HSE06 run on AgTi2As3 in P-4m2 finished: volume = 17.1 Å³/atom
r²SCAN run on intermetallic VIr2Zn in P4/mmm finished: volume = 13.7 Å³/atom
MS-B86bl run on SrAuIn2Ge (strontium gold indium germanide) in I4mm finished: volume = 24.8 Å³/atom
PBEsol run on Hf2Si (dihafnium silicide) in I4/mcm, (001) biaxial strain, ε = +1.2% finished: volume = 18.5 Å³/atom
SOGGA run on intermetallic TiZr3 in Pmm2 finished: volume = 21.0 Å³/atom
BEEF-vdW run on SnGeSi in C2/m, (100) biaxial strain, ε = -1.6% finished: volume = 26.0 Å³/atom
HSE06 run on CdIn2SnN4 (cadmium indium tin nitride) in I-42m finished: volume = 15.5 Å³/atom
r²SCAN run on CdB2GeO6 in R-3 finished: volume = 9.7 Å³/atom